First-principles data

| compound | case | theory | remark | result |
|---|---|---|---|---|
| perovskite BaTiO3 with 2 K for Ba and 1 O vacancy in 8 formula units | lowest arrangement found, stress-free, space group Cm, pseudocubic axes a ≤ b ≤ c | PBEsol on r²SCAN+rVV10 geometries | not checked against measurements | mean Z*aa(Ti) 6.36 e; mean Ti BEC along b 6.36 e; average Born effective charge of Ti along the c axis 5.24 e; mean Z*aa(O) -3.01 e; mean O BEC along b -3.01 e; average Born effective charge of O along the c axis -2.69 e |
| hexagonal lanthanum sesquioxide | Mn substitutional on La (MnLa), +1 charge state, S = 3/2, symmetry close to Cs | PBEsol on HSE06 geometries | this charge is never the stable one | integrated spin density summed over all La sites 0.06 electrons; integrated spin density summed over all Mn sites 2.53 electrons; integrated spin density summed over all O sites 0.41 electrons |
| Al(111) (clean surface) | ordered monolayer of the thiol C11H24OS (R-SH → RS* + ½ H2, R = 11-hydroxyundecyl), molecular coverage 4.84 nm⁻², 1 per periodic cell | optB88-vdW on rev-vdW-DF2 geometries | not checked against measurements; a thicker slab binds a little more weakly | ΔE_rxn per molecule (vs uncoated surface + gas, negative if favourable) -2.52 eV |
| splitting of Ni(CO)4* into Ni(CO)3* and CO* on the NiAl(100) surface with aluminum as the outermost layer | - | rev-vdW-DF2 | this method missed its lab check; it probably has a faster way to split; no saddle, as the path falls straight to the products; the top lies below the separated reactants or products | energy of the highest point on the proposed path relative to the adsorbed reactant -0.01 eV; top of the proposed energy profile, with the gas-phase reactant as the zero of energy -2.14 eV |
| aqueous-phase scission of the gallium–phosphorus bond in Ga(OH)2(H2O)-PH2 (a molecular model for GaP) by H3PO4 | explicit solvation +1 H₂O, etchant 1 mol·L⁻¹, initial binding of the incoming group at the metal | PBE0-D3(BJ)/SMD//B3LYP-D4 | this method missed its lab check; includes the metal's uptake of water; the metal may hold too few waters | ΔG of the reactant complex vs. separated reactants (25 °C) -41.5 kJ mol⁻¹; relative Gibbs energy of TS1 (Ga-O formation, 25 °C, separated reactants taken as zero) 0.0 kJ mol⁻¹; free energy of intermediate 1 (bond not yet cleaved, new ligand other than water bound to the metal) at 25 °C with respect to the separated reactants -48.2 kJ mol⁻¹; TS2 free energy vs. free reactants (2 H transfers, 25 °C) 2.5 kJ mol⁻¹; ΔG of the second intermediate vs. separated reactants (bond intact, new ligand other than H2O on the metal, 25 °C) -32.9 kJ mol⁻¹; Gibbs free energy of the product complex relative to the separated reactants at 25 °C -39.5 kJ mol⁻¹ |
| hydroxylated monoclinic HfO2(-111), with 2.3 terminal OH and 2.3 bridging OH per nm² | reaction O-H* + InCp → O-In* + CpH (first ligand exchange), 1.31 nm² cell | rev-vdW-DF2//r²SCAN+rVV10 | not checked against measurements; other bonds change too | energy of the separated products relative to the separated reactants -0.01 eV; reaction energy from isolated reactants to adsorbed products (before desorption) -0.50 eV; gaseous product desorption energy 0.49 eV |
| reaction Ru(hfac)2(CO)2* → Ru(CF3C(O)CC(CF3)O)(hfac)(CO)2* + H* on Ru(0001) precovered with 5.0 H per nm² | 1.59 nm² cell, hfac: hexafluoroacetylacetonate | harmonic transition-state theory on RPBE//rev-vdW-DF2 | the search may have missed a lower arrangement of the layer; may be too fast, as any rise to the separated fragments isn't counted; the reactant is unbound in this method, so this means little | log10(kf/s⁻¹) at 200 °C 3.5; log10(kf/s⁻¹) at 300 °C 5.3; log10(kf/s⁻¹) at 400 °C 6.5 |
| amorphous InGaZnO_x (In/Ga/Zn molar ratio 1/3/6) | O atom (bonded to 1 In, 1 Ga and 2 Zn; to 1 In, 2 Ga and 1 Zn without the defect; 1.65 Å from the defect) at an O vacancy (charge +2; the missing O was bonded to 1 Ga and 3 Zn; nearest metals Zn at 2.0 Å, Zn at 2.0 Å, Ga at 2.2 Å, Zn at 2.8 Å and Ga at 3.0 Å) | HSE06 on r²SCAN geometries | such values missed their lab check; a learned potential made the glass; includes a lasting rearrangement of the glass | electric quadrupole coupling constant C_Q of the O-17 nucleus 4.06 MHz |